{"compound": "near-interface Ge dangling bond with two Si and one Ge back-bonds at SiO2 on strain-relaxed Si0.75Ge0.25(001)", "system": "0.9 Å into the Si0.75Ge0.25 from interface 1, total charge 0, reaction: Ge• + HF → Ge-F + H", "method": "r²SCAN", "remark": "one path at one site in one model; the released atom ends up bonded, not free; the products have a lower arrangement; only H's modes are counted; not checked against measurements", "zero-point energy correction to the forward activation energy, with hydrogen [eV]": -0.212, "zero-point energy of the transition state minus that of the reactant state, with deuterium [eV]": -0.150, "ΔZPE of the reverse barrier with hydrogen [eV]": -0.096, "ΔE_ZPE,rev (D) [eV]": -0.068, "ΔE_ZPE (reaction, H) [eV]": -0.116, "ZPE correction to ΔE_rxn with D in place of H [eV]": -0.082}
{"compound": "amorphous Ga-Zn oxide (Ga:Zn = 1:1)", "system": "O atom (bonded to 2 Ga and 1 Zn; 3.59 Å from the defect) at interstitial H (charge -1; as a hydroxyl; nearest metals Zn at 2.4 Å, Ga at 2.5 Å, Ga at 2.6 Å, Zn at 2.7 Å and Ga at 3.0 Å)", "method": "r²SCAN", "remark": "such values missed their lab check; a learned potential made the glass; metals trap two of the electrons; includes a lasting rearrangement of the glass", "oxygen-17 quadrupolar coupling C_Q [MHz]": 5.09, "quadrupole asymmetry parameter η": 0.30}
{"compound": "amorphous SiO2 slab bearing 4.1 OH per square nanometer of surface", "system": "band of the Si-O stretch of OH bonded to Si (mixed with the motion of the slab's own bonds; 4 modes per cell) at the reacting site before the step O-H* + SiMe3(NC4H8) → O-SiMe2(NC4H8)* + CH4, cell area 1.5 nm²", "method": "rev-vdW-DF2", "remark": "not checked against measurements; one small patch, and a learned potential made the glass", "absolute IR intensity A per cell (E-field perpendicular to the surface) [km/mol]": 220}
{"compound": "β-Si3N4 (0001) surface with NH2 and NH coverages of 6.0 and 6.0 nm⁻², loaded with 2.7 nm⁻² HCl", "system": "one impact of a neutral 50 eV Ar atom, incident along the normal, on a line that passes 1.67 Å from Cl 1.9 Å above the top and 1.51 Å from H 0.5 Å above the top, slab at 0 K, at the moment of the greatest force on the projectile", "method": "r2SCAN molecular dynamics", "remark": "one trajectory, not a mean", "F_projectile [eV/Å]": 21.0, "distance from the impinging particle to its closest hydrogen neighbor [Å]": 1.75, "depth of the impinging particle referenced to the topmost atom of the host (positive downwards) [Å]": 0.68, "instantaneous projectile kinetic energy [eV]": 28.56}
{"compound": "amorphous In-Zn oxide (In:Zn = 1:3)", "system": "O atom (bonded to 1 In and 3 Zn; 3.66 Å from the defect) at interstitial H (charge -1; as a hydroxyl; nearest metals Zn at 2.4 Å, Zn at 2.9 Å, In at 2.9 Å, Zn at 2.9 Å and In at 3.0 Å)", "method": "r²SCAN", "remark": "not checked against measurements; a learned potential made the glass; it may ionize in a larger cell; metals trap two of the electrons, and in HSE06 such forms are almost never as stable as charge +1; includes a lasting rearrangement of the glass; without the cell's charged background, about 0.2 eV higher per unit of positive charge; with the core hole its sign may differ", "initial-state chemical shift of the O 1s binding energy from its mean in the defect-free film [eV]": 0.20, "ΔEB(O 1s, initial state) with respect to the same site in the defect-free cell [eV]": -0.26}
{"compound": "polar orthorhombic (Pca21) Hf0.25Zr0.75O2 with Sc on 6.25% of the cation sites and compensating vacancies on 1.56% of the O sites", "system": "stress-free, one quasi-random Zr23Hf7Sc2O63 cell, lowest unconstrained path found for polarization reversal in 32 formula units", "method": "HSE06 on r2SCAN+rVV10 geometries", "remark": "not checked against measurements; its saddle is one of uniform reversal", "ferroelectric switching barrier [meV per formula unit]": 32.6}
{"compound": "sinoite (Si2N2O)", "system": "antisite N on the O sublattice next to a B-on-Si substitution (N_{O}–B_{Si}), charge -1, spin 1/2, about C1 symmetry, nucleus: N with 1 B at 1.60 Å and 2 Si at 1.70 to 1.71 Å, 2.43 Å from the atom with the most spin", "method": "HSE", "integrated p spin density inside the atomic PAW sphere [electrons]": 0.041}
{"compound": "hydroxylated MgO(111), with 13.1 bridging OH per nm²", "system": "reaction O-H* + Si2Cl6 → O-Si(SiCl3)Cl2* + HCl (first ligand exchange; SiCl3 = trichlorosilyl), 0.91 nm² supercell", "method": "transition-state theory on RPBE//r2SCAN+rVV10", "remark": "r2SCAN+rVV10 missed its lab check on barriers", "decadic logarithm of the rate of passage over the barrier (s⁻¹ per empty site) starting from gas at 1 Torr and 200 °C": -13.0, "decadic logarithm of the rate of passage over the barrier (s⁻¹ per empty site) starting from gas at 1 Torr and 300 °C": -10.7, "decadic logarithm of the rate of passage over the barrier (s⁻¹ per empty site) starting from gas at 1 Torr and 400 °C": -9.1}
{"compound": "Si(110) surface with each topmost Si atom bonded to one H atom", "system": "etch step (*Si)(*SiH)Si(OH)2 + H2O(g) + NH3(g) → (*SiH)Si(OH)3 + *SiH + NH3(g) (H2O breaking the Si-Si back bond, with NH3 as the proton's relay; once the site has reacted with 1 H2O), 1.25 nm² surface cell", "method": "HSE06-D3(BJ)//r2SCAN+rVV10", "remark": "its k-points omit Γ, so the gap may be too wide", "theoretical thin-slab energy gap before the reaction step, taking surface states into account [eV]": 2.48, "pre-reaction highest occupied energy level of the slab with respect to vacuum [eV]": -5.43, "vacuum-referenced lowest unoccupied eigenvalue of the slab prior to the step [eV]": -2.95, "theoretical post-step slab gap (thin slab, incl. surface states, free of gaseous products) [eV]": 2.55, "E_HOMO − E_vac of the slab (after the step, any gaseous product desorbed) [eV]": -5.62, "slab LUMO energy vs. vacuum after reaction, with any gas-phase product removed [eV]": -3.07}
{"compound": "Ge–H bond cleavage by F⁻ in the germanium cluster model GeH(GeH3)F–H in aqueous solution", "system": "with 3 extra explicit water molecules and 1 M etchant, via a direct route with no adduct, other than the lowest route identified", "method": "LC-ωPBE-D3(BJ)/SMD//B3LYP-D4", "remark": "this method missed its lab check; ωB97M-V's barriers for Ge and SiGe are far above those from measured etch rates", "Gibbs energy of activation at 25 °C taken as the largest increase from the reactants or any preceding minimum [kJ/mol]": 174.4}
{"compound": "near-interface V_As plus N for Al2O3 on Ga-terminated GaAs(001)", "system": "1.7 Å into GaAs from interface 1 (cation-terminated top (001) face of GaAs, in contact with Al2O3)", "method": "HSE", "remark": "one site in one model; one charge is only metastable; this method missed its lab check", "Fermi level position above the GaAs VBM where the stable charge state changes between 0 and -1 [eV]": 1.27}
{"compound": "amorphous InGaZnO_x (In/Ga/Zn molar ratio 1/3/6)", "system": "Ga atom (bonded to 4 O at 1.80 to 1.94 Å), defect-free, melt-quenched sample 6", "method": "HSE06 on r2SCAN geometries", "remark": "such values missed their lab check; a learned potential made the glass; the sign means little, as η is near 1", "⁷¹Ga quadrupole coupling C_Q (eQV_zz/h) [MHz]": 25.6}